Calculated properties

Compound	Case	Theory	Remark	Minimum F-Ta distance between adsorbate F and surface Ta [angstrom]
distorted cubic TaN(100), bare, with adsorbed CH3F	coverage 0.65 per nm², intact	vdW-DF2	the thin slab distorts; the surface is metastable, as it has a lower form; at best metastable, as a reacted form is lower in r2SCAN+rVV10	2.39
atomic F/TaC(100), clean surface	coverage 0.78 per nm²	r2SCAN+rVV10	-	1.90
HF on clean Ta(110)	coverage 0.81 per nm², intact	vdW-DF2	at best metastable, as a reacted form is lower in r2SCAN+rVV10	2.63